At the optB86b-vdW on r2SCAN geometries level, vacancy-assisted Ga migration in orthorhombic titanium disilicide (TiSi2) in Fddd, no. 70 (substitutional on the Si site, paired with V_Si, lattice parameters a < b < c) (remark: not checked against measurements; activation energies built on it missed their lab check) shows an in-plane migration barrier, (001) plane of 0.60 eV, an E_m (3D), upper bound of 0.75 eV and an energy of the highest solute–vacancy exchange transition state above the lowest-energy solute–vacancy pair of 0.57 eV.
At the B2GP-PLYP-D3(BJ)//ωB97X-D3(BJ) level, the gas-phase dissociative ionization e⁻ + Co(CO)(NO)(SMe2) → Co(CO)(NO) + Me2S⁺ + 2 e⁻ (remark: not checked against measurements) shows a 0 K thermochemical threshold energy of 9.88 eV.
According to harmonic transition-state theory on optB88-vdW//rev-vdW-DF2, Ir(C2H4)* → Ir* + C2H4* on the Si-terminated IrSi(011) surface (b < a < c) (remark: the same calculation in rev-vdW-DF2 missed its lab check on barriers) has a log10 of the forward rate constant in s⁻¹ at 200 °C of -0.3, a log10 of the forward rate constant in s⁻¹ at 300 °C of 2.1, a log10 of the forward rate constant in s⁻¹ at 400 °C of 3.7 and a 300 °C reverse rate constant per site at unit coverages, log10(k/s⁻¹) of 8.3.
At the HSE06 on r2SCAN geometries level, an In atom (bonded to 5 O at 2.05 to 2.19 Å) in amorphous indium gallium zinc oxide with an atomic ratio of In:Ga:Zn = 4:2:3 (defect-free, melt-quenched sample 5) (remark: such values missed their lab check, which had only other elements; a learned potential made the glass) shows a quadrupole coupling constant C_Q of ¹¹⁵In of 198 MHz.
According to HSE06-D3(BJ)//r2SCAN+rVV10, the reaction InCH3(g) + H* → InH(CH3)* (insertion in a surface bond) at a surface Ga atom on GaN(0001):H (θ(H) = 3/4, in-plane cell area 1.05 nm²) (remark: not checked against measurements) has an E_a (relative to the adsorbed state) of 1.75 eV and an E_TS − E(separated reactants) of -0.67 eV.
At the r2SCAN+rVV10 on rev-vdW-DF2 geometries level, an ordered monolayer of the silanetriol C10H7F17O3Si (O-H* + R-Si(OH)3 → O-Si(OH)2R* + H2O, R = 1H,1H,2H,2H-perfluorodecyl) on OH-terminated α-quartz SiO2(0001) with 9.7 geminal OH groups per nm² (remark: not checked against measurements; the silanes aren't cross-linked; a small difference, which magnifies errors) shows a differential reaction energy per molecule from 2.44 to 3.25 molecules/nm² (negative = favorable) of -0.3 eV.
According to RPBE on r2SCAN+rVV10 geometries, one Cr atom on a perfect, vacancy-free 1H-MoSe2 ML sheet (freestanding) (remark: not checked against measurements; assumes that the spin changes freely) has an E_b for penetration through the sheet, from the landing site of 1.50 eV.
At the LAK on r2SCAN geometries level, the O atom (of those within 4 Å) whose 1s level changes most at an O vacancy (charge +2) in amorphous phase of InGaZnO4 (270 K/ps quench) (remark: such values missed their lab check; a learned potential made the glass; some sites aren't minima in HSE06; some sites include a lasting rearrangement of the glass) shows an unsigned ¹⁷O QCC (C_Q), avg. of 32 sites of 3.84 MHz, a lower end of the range of ¹⁷O C_Q magnitudes across 32 sites of 0.80 MHz, a highest absolute value of C_Q(¹⁷O) across 32 sites of 6.80 MHz, a spread (1 s.d.) in the absolute value of the nuclear quadrupole coupling constant C_Q of ¹⁷O among 32 sites of 1.64 MHz, a mean absolute nuclear quadrupole coupling constant C_Q of oxygen-17 across the 4 sites bonded to 2 indium and 1 gallium neighbours of 5.64 MHz and a mean absolute nuclear quadrupole coupling constant C_Q of oxygen-17 across the 3 sites bonded to 2 indium and 2 zinc neighbours of 2.20 MHz.